Computed values

rev-vdW-DF2//r²SCAN+rVV10 run on Si(111) surface with each topmost Si atom bonded to one F atom, etch step (*Si)2SiF2 + H2O(g) → (*Si)SiF2(OH) + *SiH (H2O breaking the Si-Si back bond; once the site has reacted with 1 F2), cell area 1.15 nm² (remark: not checked against measurements; an adsorbed atom starts beneath the surface) finished: initial-state adsorption energy Ead (negative for binding) = -0.31 eV, ΔE_rxn (separated reactants → product, best site found) = -0.84 eV
ωB97M-V//r²SCAN+rVV10 run on hydroxylated α-cristobalite SiO2(101) with 4.9 single silanols per nm², reaction O-H* + B2H6 → O-B2H5* + H2 (first ligand exchange), 1.63 nm² supercell (remark: not checked against measurements) finished: pre-reaction adsorption energy, negative when bound = -0.30 eV, reaction energy from separated reactants to separated products, best site found = -0.80 eV
r²SCAN+rVV10 run on clean Ge(001)-2×1 at an in-plane strain of +1.5%, reaction SiH4(g) → SiH3* + H* (dissociative adsorption) at the two atoms of one dimer (bare Ge and bare Ge), 2.64 nm² supercell (remark: not checked against measurements) finished: pre-reaction adsorption energy, negative when bound = -0.37 eV, energy of the product relative to the separated reactants = -1.55 eV
ωB97M-V//r²SCAN+rVV10 with a CCSD(T) cluster correction run on H-covered Si(001)-2×1, with one Ge atom just under the site, reaction GeH4(g) + H* → GeH3* + H2(g) (exchange with a surface group; the molecule's Ge atom gives one of its own H atoms to the leaving group, and takes the surface's) at a surface Si atom, 2.36 nm² cell (remark: not checked against measurements) finished: pre-reaction adsorption energy, negative when bound = -0.26 eV, overall reaction energy, from separated reactants to separated products = -0.29 eV, reaction energy ΔE, separated reactants → adsorbed products (before desorption) = -0.36 eV, energy of desorption of the gaseous product = 0.07 eV
ωB97M-V//r²SCAN+rVV10 run on β-Si3N4 (0001) slab with 6.0 surface NH2 and 6.0 surface NH per square nanometer, etch step (*N)2(*NH)Si(NH2) + HF(g) → (*N)2SiF(NH2)···*NH2 (HF adding across the Si-N back bond (to *NH), with a neighbouring group of the surface as the proton's relay), 1.50 nm² supercell (remark: not checked against measurements) finished: binding energy of the reactant on the surface before reaction (negative if bound) = -0.68 eV, E(product) − E(separated reactants) = 0.35 eV